With ωB97M-V/SMD//B3LYP-D4, we obtain for the aqueous cleavage of the Zn-O bond of Zn(OH)(H2O)2-OZn(OH)(H2O)2 (a cluster model of an oxide of In, Ga, Zn or Sn, such as IGZO or ITO) by F⁻ (3 further explicit waters, etchant at 1 mol/L, a path on which the metal first binds the new group) (remark: this method missed its lab check; the change with temperature is unreliable; the metal has fewer neighbors than in many solids, so may react far more easily than its film; the metal may hold too few waters; ωB97M-V's barriers on metals are below measured ones; forms with a further bridge, which can be much lower, were left out) an activation free energy at 80 °C (largest rise from the reactants or any earlier minimum) of 39.5 kJ mol⁻¹ and a log10 of the Eyring rate constant per bond (s⁻¹) at 80 °C and 1 M etchant of 7.0. Calculations on the aqueous cleavage of the Ga-N bond of [Ga(OH)3-NH2]⁻ (a cluster model of GaN in an alkali) by acid hydrolysis with H3O⁺ (3 further explicit waters, etchant at 1 mol/L, hydrolysis) with ωB97M-V/SMD//B3LYP-D4 (remark: this method missed its lab check; the change with temperature is unreliable; the metal has fewer neighbors than in many solids, so may react far more easily than its film; the metal may hold too few waters; ωB97M-V's barriers on metals are below measured ones) yield an activation free energy at 80 °C (largest rise from the reactants or any earlier minimum) of 39.1 kJ mol⁻¹, a log10 of the Eyring rate constant per bond (s⁻¹) at 80 °C and 1 M etchant of 7.1, an activation free energy at 160 °C (largest rise from the reactants or any earlier minimum) of 39.4 kJ mol⁻¹ and a log10 of the Eyring rate constant per bond (s⁻¹) at 160 °C and 1 M etchant of 8.2. Calculations on the aqueous cleavage of the Si-O bond of Si(OH)2-O in the ring Si(OH)2O(SiH2O)2 (a cluster model of strained SiO2) by water (helped by H3PO4) (3 further explicit waters, etchant at 1 mol/L, associative path) with ωB97M-V/SMD//B3LYP-D4 (remark: this method missed its lab check; the change with temperature is unreliable) yield an activation free energy at 80 °C (largest rise from the reactants or any earlier minimum) of 96.0 kJ mol⁻¹, a log10 of the Eyring rate constant per bond (s⁻¹) at 80 °C and 1 M etchant of -1.3, an activation free energy at 160 °C (largest rise from the reactants or any earlier minimum) of 115.0 kJ mol⁻¹ and a log10 of the Eyring rate constant per bond (s⁻¹) at 160 °C and 1 M etchant of -0.9. Calculations on the aqueous-phase reaction of HF plus HCl with the low-k SiCOH model cluster Si(CH3)3–OSiH3 that breaks the Si–O bond (3 further explicit waters, etchant at 1 mol/L, its parts already together, direct path with no adduct) with ωB97M-V/SMD//B3LYP-D4 (remark: this method missed its lab check; the change with temperature is unreliable) yield an activation free energy at 80 °C (largest rise from the reactants or any earlier minimum) of 89.5 kJ mol⁻¹ and a log10 of the per-bond transition state theory rate in s⁻¹ at 80 °C with 1 M preformed etchant complex of -0.4.